DFT results

Q: What does DFT-r2SCAN give for monoclinic Ti3Ni3PdAs4 (Pm)?
A: The electrons per atom (filled shells, As 4s) is 1.6, the band centre from the Fermi level (filled shells, As 4s) is -12.30 eV, the electrons per atom (filled shells, As 4p) is 3.9 and the band centre from the Fermi level (filled shells, As 4p) is -4.45 eV.

Task: estimate the DFT-r2SCAN result for Ta6NbGa (Pm-3).
Answer: electrons per atom (filled shells, Ga 4p) 2.6 and band centre from the Fermi level (filled shells, Ga 4p) -2.97 eV

Task: estimate the r2SCAN+rVV10 result for monoclinic Cs2Ce2NpS6 (C2/m).
Answer: electrons per atom (filled shells, Np 5f) 3.9, band centre from the valence band top (filled shells, Np 5f) -1.82 eV, electrons per atom (filled shells, S 3p) 4.7 and band centre from the valence band top (filled shells, S 3p) -3.03 eV

Q: What does DFT-r2SCAN give for NbCoNiGa (F-43m)?
A: The electrons per atom (filled shells, Ga 4s) is 1.1, the band centre from the Fermi level (filled shells, Ga 4s) is -8.13 eV, the electrons per atom (filled shells, Ga 4p) is 2.7 and the band centre from the Fermi level (filled shells, Ga 4p) is -4.00 eV.

Q: What does r2SCAN+rVV10 give for orthorhombic Tl3PbI5 (P212121)?
A: The electrons per atom (filled shells, I 5p) is 5.2 and the band centre from the valence band top (filled shells, I 5p) is -1.32 eV.

Task: estimate the r2SCAN+U result for rhodochrosite (MnCO3) (R-3c).
Answer: electrons per atom (filled shells, Mn 3d) 5.2, band centre from the valence band top (filled shells, Mn 3d) -2.08 eV, electrons per atom (filled shells, C 2p) 1.4, band centre from the valence band top (filled shells, C 2p) -7.17 eV, electrons per atom (filled shells, O 2p) 4.9 and band centre from the valence band top (filled shells, O 2p) -4.37 eV

Task: estimate the DFT-r2SCAN result for trigonal TaNb2Mn8Al (P3m1).
Answer: electrons per atom (filled shells, Ta 5d) 4.1, band centre from the Fermi level (filled shells, Ta 5d) -2.20 eV, electrons per atom (filled shells, Nb 4d) 4.5, band centre from the Fermi level (filled shells, Nb 4d) -2.19 eV, electrons per atom (filled shells, Mn 3d) 5.7 and band centre from the Fermi level (filled shells, Mn 3d) -2.78 eV

Task: estimate the DFT-r2SCAN result for tetragonal SrIrSn3 (I4mm).
Answer: electrons per atom (filled shells, Ir 5d) 8.3, band centre from the Fermi level (filled shells, Ir 5d) -2.64 eV, electrons per atom (filled shells, Sn 5s) 1.5, band centre from the Fermi level (filled shells, Sn 5s) -7.31 eV, electrons per atom (filled shells, Sn 5p) 2.8 and band centre from the Fermi level (filled shells, Sn 5p) -2.97 eV

Task: estimate the r2SCAN+U result for orthorhombic Sr2YAlCr2O7 (Ima2).
Answer: electrons per atom (filled shells, Y 4d) 1.3, band centre from the valence band top (filled shells, Y 4d) -4.04 eV, electrons per atom (filled shells, Al 3p) 0.7, band centre from the valence band top (filled shells, Al 3p) -4.61 eV, electrons per atom (filled shells, Cr 3d) 4.4 and band centre from the valence band top (filled shells, Cr 3d) -1.77 eV

Q: What does DFT-r2SCAN give for orthorhombic VPd5Cu4 (Pmma)?
A: The electrons per atom (filled shells, V 3d) is 3.7, the band centre from the Fermi level (filled shells, V 3d) is -2.07 eV, the electrons per atom (filled shells, Pd 4d) is 9.4, the band centre from the Fermi level (filled shells, Pd 4d) is -2.96 eV, the electrons per atom (filled shells, Cu 3d) is 9.8 and the band centre from the Fermi level (filled shells, Cu 3d) is -2.17 eV.

Task: estimate the r2SCAN+rVV10 result for rhombohedral Rb4PtP2 (R-3m).
Answer: electrons per atom (filled shells, Rb 4p) 6.0, band centre from the valence band top (filled shells, Rb 4p) -12.05 eV, electrons per atom (filled shells, Pt 5d) 9.0, band centre from the valence band top (filled shells, Pt 5d) -2.62 eV, electrons per atom (filled shells, P 3p) 4.3 and band centre from the valence band top (filled shells, P 3p) -1.52 eV

Task: estimate the DFT-r2SCAN result for tetragonal HfZrPdAu (P4mm).
Answer: electrons per atom (filled shells, Hf 5d) 2.9, band centre from the Fermi level (filled shells, Hf 5d) -1.84 eV, electrons per atom (filled shells, Zr 4d) 3.1, band centre from the Fermi level (filled shells, Zr 4d) -1.81 eV, electrons per atom (filled shells, Pd 4d) 9.3 and band centre from the Fermi level (filled shells, Pd 4d) -3.26 eV

Task: estimate the DFT-r2SCAN result for Cr2VTe4 (Cm).
Answer: electrons per atom (filled shells, Cr 3d) 4.9, band centre from the Fermi level (filled shells, Cr 3d) -2.27 eV, electrons per atom (filled shells, V 3d) 3.8, band centre from the Fermi level (filled shells, V 3d) -1.36 eV, electrons per atom (filled shells, Te 5s) 1.8 and band centre from the Fermi level (filled shells, Te 5s) -11.46 eV

Q: What does DFT-r2SCAN give for Ba2Sr3Ge4 (P21/c)?
A: The electrons per atom (filled shells, Ba 5p) is 6.0, the band centre from the Fermi level (filled shells, Ba 5p) is -13.73 eV, the electrons per atom (filled shells, Ge 4s) is 1.6, the band centre from the Fermi level (filled shells, Ge 4s) is -7.60 eV, the electrons per atom (filled shells, Ge 4p) is 3.8 and the band centre from the Fermi level (filled shells, Ge 4p) is -1.36 eV.

Q: What does r2SCAN+U+rVV10 give for tetragonal Cs2MnBr5 (P4/mmm)?
A: The electrons per atom (filled shells, Cs 5p) is 6.0, the band centre from the valence band top (filled shells, Cs 5p) is -6.87 eV, the electrons per atom (filled shells, Mn 3d) is 5.1, the band centre from the valence band top (filled shells, Mn 3d) is -3.72 eV, the electrons per atom (filled shells, Br 4p) is 5.6 and the band centre from the valence band top (filled shells, Br 4p) is -1.53 eV.

Q: What does r2SCAN+rVV10 give for monoclinic C11H11ClN2O4 (P21)?
A: The electrons per atom (filled shells, N 2p) is 4.1, the band centre from the valence band top (filled shells, N 2p) is -5.47 eV, the electrons per atom (filled shells, Cl 3p) is 5.1 and the band centre from the valence band top (filled shells, Cl 3p) is -3.07 eV.

Q: What does DFT-r2SCAN give for cubic Cu6InO8Cl (Fm-3m)?
A: The electrons per atom (filled shells, Cl 3p) is 5.7, the band centre from the Fermi level (filled shells, Cl 3p) is -2.50 eV, the electrons per atom (filled shells, O 2p) is 5.0 and the band centre from the Fermi level (filled shells, O 2p) is -4.32 eV.

Task: estimate the DFT-r2SCAN result for Rh2PtSb (Immm).
Answer: electrons per atom (filled shells, Sb 5p) 3.1 and band centre from the Fermi level (filled shells, Sb 5p) -5.24 eV

Q: What does DFT-r2SCAN give for orthorhombic CaAgZn (Pnma)?
A: The electrons per atom (filled shells, Ag 4d) is 9.9, the band centre from the Fermi level (filled shells, Ag 4d) is -5.16 eV, the electrons per atom (filled shells, Zn 3d) is 10 and the band centre from the Fermi level (filled shells, Zn 3d) is -7.44 eV.

Task: estimate the r2SCAN+rVV10 result for Cs2Zn3SnAs4 (C222).
Answer: electrons per atom (filled shells, Cs 5p) 6.0, band centre from the valence band top (filled shells, Cs 5p) -9.20 eV, electrons per atom (filled shells, Zn 3d) 10, band centre from the valence band top (filled shells, Zn 3d) -7.22 eV, electrons per atom (filled shells, Sn 5s) 1.3 and band centre from the valence band top (filled shells, Sn 5s) -8.49 eV

Q: What does DFT-r2SCAN give for orthorhombic NiIrCuGa (Pmmm)?
A: The electrons per atom (filled shells, Ga 4s) is 1.2, the band centre from the Fermi level (filled shells, Ga 4s) is -7.61 eV, the electrons per atom (filled shells, Ga 4p) is 2.4 and the band centre from the Fermi level (filled shells, Ga 4p) is -4.48 eV.

Task: estimate the DFT-r2SCAN result for monoclinic La2BiH3 (C2/m).
Answer: electrons per atom (filled shells, La 5d) 1.9, electrons per atom (filled shells, La 4f) 0.2, band centre from the valence band top (filled shells, La 4f) -1.92 eV, electrons per atom (filled shells, Bi 6s) 1.6, band centre from the valence band top (filled shells, Bi 6s) -10.03 eV and electrons per atom (filled shells, Bi 6p) 3.7

Q: What does DFT-r2SCAN give for orthorhombic Sc3RhGa2AlGe2 (Amm2)?
A: The electrons per atom (filled shells, Sc 3d) is 1.9, the band centre from the Fermi level (filled shells, Sc 3d) is -2.41 eV, the electrons per atom (filled shells, Rh 4d) is 8.4, the band centre from the Fermi level (filled shells, Rh 4d) is -3.25 eV, the electrons per atom (filled shells, Ga 4s) is 1.0 and the band centre from the Fermi level (filled shells, Ga 4s) is -7.53 eV.

Q: What does DFT-r2SCAN give for Cu3TeS2 (C2/m)?
A: The electrons per atom (filled shells, Cu 3d) is 9.7, the band centre from the Fermi level (filled shells, Cu 3d) is -2.63 eV, the electrons per atom (filled shells, Te 5s) is 1.8, the band centre from the Fermi level (filled shells, Te 5s) is -11.72 eV, the electrons per atom (filled shells, Te 5p) is 4.2 and the band centre from the Fermi level (filled shells, Te 5p) is -3.58 eV.

Q: What does DFT-r2SCAN give for hexagonal V4SnC2As (P-6m2)?
A: The electrons per atom (filled shells, V 3d) is 3.9, the band centre from the Fermi level (filled shells, V 3d) is -2.72 eV, the electrons per atom (filled shells, Sn 5s) is 1.4, the band centre from the Fermi level (filled shells, Sn 5s) is -7.92 eV, the electrons per atom (filled shells, Sn 5p) is 2.8 and the band centre from the Fermi level (filled shells, Sn 5p) is -3.99 eV.

Task: estimate the r2SCAN+rVV10 result for Ba7BiTe5 (Cmcm).
Answer: electrons per atom (filled shells, Ba 5p) 6.0, band centre from the Fermi level (filled shells, Ba 5p) -14.59 eV, electrons per atom (filled shells, Bi 6s) 1.9, band centre from the Fermi level (filled shells, Bi 6s) -10.18 eV, electrons per atom (filled shells, Bi 6p) 4.9 and band centre from the Fermi level (filled shells, Bi 6p) -1.65 eV

Q: What does r2SCAN+rVV10 give for KAgSnBr6 (P-31c)?
A: The electrons per atom (filled shells, Sn 5p) is 1.9, the electrons per atom (filled shells, Br 4p) is 5.4 and the band centre from the valence band top (filled shells, Br 4p) is -2.14 eV.

Q: What does r2SCAN+U give for trigonal LiAc3Fe2O9 (P-3m1)?
A: The electrons per atom (filled shells, O 2p) is 4.8 and the band centre from the Fermi level (filled shells, O 2p) is -2.86 eV.

Task: estimate the DFT-r2SCAN result for orthorhombic Fe3Co5 (Amm2).
Answer: electrons per atom (filled shells, Fe 3d) 6.7, band centre from the Fermi level (filled shells, Fe 3d) -3.17 eV, electrons per atom (filled shells, Co 3d) 7.7 and band centre from the Fermi level (filled shells, Co 3d) -3.20 eV

Q: What does r2SCAN+rVV10 give for tetragonal BaCoSn (P4/nmm)?
A: The electrons per atom (filled shells, Sn 5p) is 3.7 and the band centre from the Fermi level (filled shells, Sn 5p) is -2.11 eV.

Q: What does r2SCAN+rVV10 give for Cs3CePa3Se8 (R-3m)?
A: The electrons per atom (filled shells, Cs 5p) is 6.0, the band centre from the Fermi level (filled shells, Cs 5p) is -10.16 eV, the electrons per atom (filled shells, Ce 5d) is 1.8, the electrons per atom (filled shells, Ce 4f) is 1.2, the band centre from the Fermi level (filled shells, Ce 4f) is -0.80 eV and the electrons per atom (filled shells, Pa 6d) is 2.4.

Task: estimate the r2SCAN+rVV10 result for hexagonal BaLaSe2 (P63/mmc).
Answer: electrons per atom (filled shells, Ba 5p) 6.0, band centre from the Fermi level (filled shells, Ba 5p) -14.45 eV, electrons per atom (filled shells, La 5d) 2.1, electrons per atom (filled shells, La 4f) 0.2, band centre from the Fermi level (filled shells, La 4f) -2.86 eV and electrons per atom (filled shells, Se 4p) 4.9